Calculated properties

With r2SCAN meta-GGA, we obtain for La3IrAl3Ge2 (space group P-62m) an elastic stiffness constant C11 of 111 GPa, an elastic stiffness constant C12 of 56.4 GPa, an elastic stiffness constant C13 of 61.2 GPa, an elastic stiffness constant C33 of 179 GPa and an elastic stiffness constant C44 of 77.3 GPa.

Calculations on Fr2 I6 Mn1 (space group Fm-3m, No. 225) with r2SCAN+U+rVV10 yield a N(E_F) of 0.56 per eV per atom.

With r2SCAN meta-GGA, we obtain for Pd2 Pt1 Sc4 (space group R-3m, No. 166) an ε_2 at 3 eV excluding the intraband (Drude) term of 6.4 and an ε_2 at 5 eV excluding the intraband (Drude) term of 12.

With r2SCAN meta-GGA, we obtain for Au6 Ba1 Si2 (space group P4/mmm, No. 123) a n(Ba 5p) per atom summed over filled states of 6.0, an occupied Ba 5p band center relative to the Fermi level of -14.29 eV, a n(Au 5d) per atom summed over filled states of 9.7, an occupied Au 5d band center relative to the Fermi level of -4.75 eV, a n(Si 3p) per atom summed over filled states of 3.4 and an occupied Si 3p band center relative to the Fermi level of -4.04 eV.

Calculations on SrGa2Ge2 (space group P-3m1) with r2SCAN meta-GGA yield a volume-specific absorption cross-section σ_abs/V of a small sphere in H₂O (400–700 nm) of 7.7 μm²/μm³ and a volume-specific absorption cross-section σ_abs/V of a small sphere in H₂O (700–1350 nm) of 2.0 μm²/μm³.

With r2SCAN+rVV10, we obtain for Ba2 Sb2 Sr1 (space group P4/mbm, No. 127) a worst-axis ρ_0λ of 929 ×10⁻¹⁶ Ω m².

With r2SCAN meta-GGA, we obtain for B3 O6 Sc1 (space group C2, No. 5) an elastic stiffness constant C11 of 124 GPa, an elastic stiffness constant C12 of 96.0 GPa, an elastic stiffness constant C13 of 75.2 GPa, an elastic stiffness constant C22 of 95.4 GPa, an elastic stiffness constant C23 of 54.2 GPa and an elastic stiffness constant C33 of 264 GPa.

With HSE06 hybrid DFT, we obtain for HoSbO4 (space group P21/c) (remark: 4f levels left out) a theoretical band gap E_g of 4.3 eV.

With r2SCAN meta-GGA, we obtain for ordered Ba0.5Ca0.5Pd (space group Amm2, No. 38) a spectral reflectance R(λ) at 450 nm of 43 %, a spectral reflectance R(λ) at 550 nm of 44 %, a spectral reflectance R(λ) at 633 nm of 45 % and a spectral reflectance R(λ) at 650 nm of 46 %.

With r2SCAN meta-GGA, we obtain for Fe2 Pt3 (space group Fdd2, No. 43) a crystallographic density D_x of 16 g/cm3.

Calculations on Er1 K2 Pr1 S4 (space group P2/m, No. 10) with r2SCAN+rVV10 shifted to the HSE06 gap (remark: 4f levels left out) yield a direct absorption onset at α = 1 μm⁻¹ of 3.58 eV, a theoretical absorption threshold measured from the band-gap energy of 0.47 eV, a direct absorption onset at α = 10 μm⁻¹ of 3.79 eV, an α at 589 nm (direct transitions only) of 0.00 per μm and a photovoltaic efficiency limit of a 0.5 μm film from direct optical transitions of 1.2 %.

With r2SCAN meta-GGA, we obtain for Bi1 O6 Y3 (space group Cmc21, No. 36) a n(Y 4d) per atom summed over filled states of 1.2, a centre of gravity of the occupied Y 4d states with respect to the top of the valence band of -3.23 eV, a n(Bi 6s) per atom summed over filled states of 1.7, a centre of gravity of the occupied Bi 6s states with respect to the top of the valence band of -8.49 eV, a n(Bi 6p) per atom summed over filled states of 1.4 and a centre of gravity of the occupied Bi 6p states with respect to the top of the valence band of -4.23 eV.

With HSE06 hybrid DFT, we obtain for As2 Ga1 Li1 Na2 (space group Cmce, No. 64) a theoretical band gap E_g of 1.5 eV.

With r2SCAN+U, we obtain for Cu3 La1 O12 Ti4 (space group Im-3, No. 204) a N(E_F) of 0.30 per eV per atom.

With r2SCAN+rVV10, we obtain for Ca1 Ge3 Se4 (space group Pm, No. 6) a Pugh's ratio B/G of 1.83, a longitudinal sound velocity v_L of 3.75 km s⁻¹, a transverse elastic wave velocity v_t of 2.11 km s⁻¹, an average sound velocity of 2.34 km s⁻¹, a Debye characteristic temperature of 241 K and a κ_ph,min of 0.53 W m⁻¹ K⁻¹.

Calculations on Br1 Cl4 I3 K8 (space group R-3m, No. 166) with r2SCAN+rVV10 yield a convex hull distance ΔE_hull of 19 meV per atom, a cohesive energy of 3.16 eV/atom, a crystallographic density D_x of 2.69 g/cm3 and an E_form (SOC) of -2.002 eV/atom.

Calculations on Al3 Cu3 Ni2 (space group P-62m, No. 189) with r2SCAN meta-GGA yield a N(E_F) of 0.29 per eV per atom.

Calculations on Li1 O9 P3 Pb1 (space group P-1, No. 2) with r2SCAN meta-GGA yield a Pugh's ratio B/G of 1.78, a longitudinal sound velocity v_L of 4.47 km s⁻¹, a transverse elastic wave velocity v_t of 2.53 km s⁻¹, an average sound velocity of 2.81 km s⁻¹, a Debye characteristic temperature of 359 K and a κ_ph,min of 0.97 W m⁻¹ K⁻¹.

Calculations on K4La3PuS8 (space group R-3m) with r2SCAN+rVV10 yield a conduction-band density-of-states effective mass of 9.2 m_e, an effective DOS N_c (T = 300 K) of 7.1e+20 cm⁻³, a gap to the next-higher conduction band in the same spin channel of 0.00 eV, an energy separation to the opposite-spin conduction band minimum of 0.56 eV, a m_h* (DOS) of 13 m_e and a VB effective density of states at 300 K of 1.1e+21 cm⁻³.

With r2SCAN meta-GGA, we obtain for Ir2 Ta1 Zn1 (space group Pmmm, No. 47) a formation energy of -0.6 eV/atom.

With r2SCAN meta-GGA, we obtain for Ca4 In1 Rh1 (space group C2/c, No. 15) (remark: elastically unstable) an elastic stiffness constant C11 of 65.2 GPa, an elastic stiffness constant C12 of 14.4 GPa, an elastic stiffness constant C13 of 21.6 GPa, an elastic stiffness constant C22 of 57.1 GPa, an elastic stiffness constant C23 of 20.1 GPa and an elastic stiffness constant C33 of 46.8 GPa.

Calculations on Mn1 Pd2 V1 (space group P4/mmm, No. 123) with r2SCAN meta-GGA yield an average net Bader charge per V atom of 1.04 e, an average net Bader charge per Mn atom of 0.63 e and an average net Bader charge per Pd atom of -0.83 e.

Calculations on Bi2 Sc3 Se1 (space group Fddd, No. 70) with r2SCAN meta-GGA yield an average Bader volume per Sc atom of 12.5 Å^3, an average Bader volume per Bi atom of 39.6 Å^3 and an average Bader volume per Se atom of 32.2 Å^3.

With r2SCAN meta-GGA, we obtain for GaAl3N4 (space group Pm) a n(Ga 4s) per atom summed over filled states of 0.7, a centre of gravity of the occupied Ga 4s states with respect to the top of the valence band of -6.90 eV, a n(Ga 4p) per atom summed over filled states of 0.9, a centre of gravity of the occupied Ga 4p states with respect to the top of the valence band of -2.86 eV, a n(Al 3p) per atom summed over filled states of 0.8 and a centre of gravity of the occupied Al 3p states with respect to the top of the valence band of -3.02 eV.